O$_{7}$SbVZr (space group Cc, monoclinic)
functional: r2SCAN+rVV10
computed minimum direct band gap: 3.20 eV

VN (space group P63/mmc)
functional: r2SCAN
shear modulus: 249.9 GPa
Young's modulus (Y): 607 GPa
expt.: VN (Fm-3m): shear modulus 159 GPa (isotropic average); VN (cubic, Fm-3m): Young's modulus 380 GPa (298 K)

Ni$_{2}$Pd$_{4}$Te (space group P4/mmm, tetragonal)
functional: PBEsol
V/N: 15.3 A^3/atom

Ge2As2Te5 (space group P-3m1)
functional: r2SCAN+D4
V/N: 27.4 A^3/atom

Fe$_{11}$O$_{20}$Ti$_{4}$ (space group C2/c, monoclinic)
functional: r2SCAN+U
mass per unit volume: 4.83 g cm⁻³
energy relative to the most stable decomposition products: 14 meV per atom

B$_{10}$C$_{2}$Ti$_{7}$ (space group Immm, orthorhombic)
functional: r2SCAN
B$_{0}$: 264 GPa

CuLiMn$_{3}$Se$_{4}$ (space group P3m1, trigonal)
functional: r2SCAN
net spin moment: 0.00 Bohr magnetons per atom

Rb$_{2}$S$_{2}$SbSe$_{2}$Y (space group R$\bar{3}$m, rhombohedral)
functional: HSE06
computed E$_{gap}$: 1.47 eV

Sn3O4 (space group P21/c)
functional: r2SCAN+U+rVV10
V/N: 16.1 A^3/atom

CoF$_{6}$Zn$_{2}$ (space group Cmmm, orthorhombic)
functional: r2SCAN+U
E$_{form}$: -2.52 eV per atom

O$_{6}$SiV$_{2}$ (space group P2$_{1}$/m, monoclinic)
functional: r2SCAN+U
largest atomic magnetic moment: 0.75 Bohr magnetons
μ$_{0M}$: 0.00 T
FM stabilisation energy against the most favourable competing order: -10 meV per magnetic atom

Ag$_{2}$SbZn (space group P2$_{1}$/c, monoclinic)
functional: r2SCAN+rVV10
net spin moment: 0.00 Bohr magnetons per atom

MgAg4Bi2 (space group C2/m)
functional: r2SCAN+rVV10
net spin moment: 0.00 Bohr magnetons per atom

gamma-CuI (space group F-43m)
functional: the RPA on the bulk modulus (on r2SCAN's orbitals)
random phase approximation (RPA) bulk modulus B: 43 GPa
expt.: bulk modulus 35.5 GPa

AuCrF7 (space group P-1)
functional: r2SCAN+U+rVV10
largest atomic magnetic moment: 1.56 Bohr magnetons
μ$_{0M}$: 0.00 T
FM stabilisation energy against the most favourable competing order: -3 meV per magnetic atom

Ag$_{2}$HfO$_{5}$Ti (space group Cmm2, orthorhombic)
functional: r2SCAN
V/N: 13.7 A^3/atom

BY$_{3}$ (space group P6$_{3}$22, hexagonal)
functional: r2SCAN
computed E$_{gap}$: 0.00 eV

As$_{2}$Au$_{5}$Ti$_{2}$ (space group I4/mmm, tetragonal)
functional: r2SCAN+rVV10
net spin moment: 0.00 Bohr magnetons per atom

MgMnSc$_{4}$ (space group F$\bar{4}$3m, cubic)
functional: PBEsol
net spin moment: 0.00 Bohr magnetons per atom

Cu5NiSc6O13 (space group P-6m2)
functional: r2SCAN+U
largest atomic magnetic moment: 1.20 Bohr magnetons
μ$_{0M}$: 0.00 T
Fermi-level spin polarization magnitude: 0.00 %
FM stabilisation energy against the most favourable competing order: -138.2 meV per magnetic atom

Zn2Ti3O8 (space group P3), (11-24) surface
functional: r2SCAN
E$_{surf}$: 0.84 J m⁻²

CuFeO$_{5}$Rh$_{2}$ (space group P6$_{3}$/mmc, hexagonal)
functional: r2SCAN+U
V/N: 11.3 A^3/atom

AlMn$_{6}$Nb$_{4}$Zn (space group P$\bar{3}$m1, trigonal)
functional: r2SCAN
net spin moment: 0.00 Bohr magnetons per atom

Th2HfZr3Se6S6 (space group Pm)
functional: HSE06
computed minimum direct band gap: 1.02 eV
computed band gap with SOC: 0.95 eV